Calculated properties

With LAK ΔSCF on r²SCAN geometries, we obtain for a Zn atom (neighbours O at 1.85, 1.87 and 1.99 Å; nearest metal Zn at 3.10 Å; 1.89 Å from the defect) at an O vacancy (charge +2; the missing O was bonded to 3 In and 1 Zn; nearest metals Zn at 1.9 Å, In at 2.3 Å, In at 2.4 Å, In at 2.6 Å and In at 3.4 Å) in amorphous In-Ga-Zn-O (In:Ga:Zn = 3:1:2) (remark: not checked against measurements; a learned potential made the glass; includes a lasting rearrangement of the glass; without the cell's charged background, about 0.2 eV higher per unit of positive charge) a core-level Zn 2p binding-energy shift (relative to its element's mean in the defect-free film) of 0.70 eV.
Calculations on a random atom in InGaZnO$_{4}$ in a low-density amorphous state at 5.53 g/cm³ (undefected) with r²SCAN ΔSCF (remark: not checked against measurements; a learned potential made the glass) yield a core-level Zn 2p binding-energy shift (relative to its element's mean in the defect-free film, mean over the 13 sites where it's bonded to 4 O) of 0.01 eV and a core-level Zn 2p binding-energy shift (relative to its element's mean in the defect-free film, mean over the 3 sites where it's bonded to 5 O) of -0.02 eV.
With LAK ΔSCF on r²SCAN geometries, we obtain for a Zn atom (neighbours O at 1.92, 1.94, 2.06 and 2.24 Å; nearest metal Zn at 3.12 Å; 1.92 Å from the defect) at an O vacancy (charge +2; the missing O was bonded to 1 In and 3 Zn; nearest metals Zn at 1.9 Å, In at 2.1 Å, Zn at 2.2 Å, Zn at 3.1 Å and Zn at 3.2 Å) in a-In-Zn-O (cation ratio In:Zn = 1:1) (remark: not checked against measurements; a learned potential made the glass; without the cell's charged background, about 0.2 eV higher per unit of positive charge) a core-level Zn 2p binding-energy shift (relative to its element's mean in the defect-free film) of 0.68 eV.
Calculations on a Zn atom (neighbours O at 1.95, 1.99 and 2.03 Å; H at 1.63 Å; nearest metal Zn at 2.79 Å; 1.63 Å from the defect) at interstitial H (charge -1; as H on metal; nearest metals Zn at 1.6 Å, Zn at 1.7 Å, In at 2.6 Å, In at 2.7 Å and In at 3.5 Å) in amorphous In-Ga-Zn-O (In:Ga:Zn = 3:1:1) with r²SCAN ΔSCF (remark: not checked against measurements; a learned potential made the glass; usually not the lowest form at this charge; includes a lasting rearrangement of the glass; without the cell's charged background, about 0.2 eV higher per unit of positive charge) yield a core-level Zn 2p binding-energy shift (relative to its element's mean in the defect-free film) of -0.18 eV.
With LAK ΔSCF on r²SCAN geometries, we obtain for a Zn atom (neighbours O at 1.95, 2.00, 2.04 and 2.10 Å; nearest metal Zn at 2.79 Å; 2.59 Å from the defect) at interstitial H (charge +1; as a hydroxyl; nearest metals Zn at 2.4 Å, Zn at 2.6 Å, Zn at 2.6 Å, Zn at 2.6 Å and Zn at 2.7 Å) in a-In-Zn-O (cation ratio In:Zn = 1:2) (remark: not checked against measurements; a learned potential made the glass; the structure isn't a minimum in HSE06; without the cell's charged background, about 0.2 eV higher per unit of positive charge) a core-level Zn 2p binding-energy shift (relative to its element's mean in the defect-free film) of 0.50 eV.
With LAK ΔSCF on r²SCAN geometries, we obtain for a Zn atom (with a share of the trapped electrons; neighbours O at 1.92, 1.96 and 2.31 Å; nearest metal Ga at 2.60 Å; 1.61 Å from the defect) at an O vacancy (charge 0; the missing O was bonded to 1 Ga and 2 Zn; nearest metals Ga at 1.6 Å, Zn at 1.6 Å, Zn at 1.7 Å, Zn at 3.2 Å and Ga at 3.3 Å) in amorphous Ga-Zn oxide (Ga:Zn = 1:5) (remark: not checked against measurements; a learned potential made the glass) a core-level Zn 2p binding-energy shift (relative to its element's mean in the defect-free film) of 0.41 eV.
Calculations on a Zn atom (with a share of the trapped electrons; neighbours O at 1.94, 2.07 and 2.08 Å; nearest metal In at 2.78 Å; 2.22 Å from the defect) at an O vacancy holding one H (charge -1; as H on metal; the missing O was bonded to 2 In and 2 Zn; nearest metals In at 2.1 Å, Zn at 2.2 Å, Zn at 2.3 Å, In at 2.4 Å and In at 2.8 Å) in amorphous In-Ga-Zn-O (In:Ga:Zn = 4:2:3) with r²SCAN ΔSCF (remark: not checked against measurements; a learned potential made the glass; it may ionize in a larger cell; metals trap two of the electrons, and in HSE06 such forms are almost never as stable as charge +1; without the cell's charged background, about 0.2 eV higher per unit of positive charge) yield a core-level Zn 2p binding-energy shift (relative to its element's mean in the defect-free film) of -0.31 eV.
With HSE06 ΔSCF on r²SCAN geometries, we obtain for a Zn atom (neighbours O at 1.95, 1.98 and 1.99 Å; H at 1.64 Å; nearest metal Zn at 2.77 Å; 1.64 Å from the defect) at an O vacancy holding two H (charge 0; as two H on metals; the missing O was bonded to 1 In and 3 Zn; nearest metals Zn at 1.9 Å, Zn at 2.1 Å, Zn at 2.2 Å, In at 2.3 Å and Zn at 3.0 Å) in a-In-Zn-O (cation ratio In:Zn = 1:3) (remark: not checked against measurements; a learned potential made the glass) a core-level Zn 2p binding-energy shift (relative to its element's mean in the defect-free film) of -0.04 eV.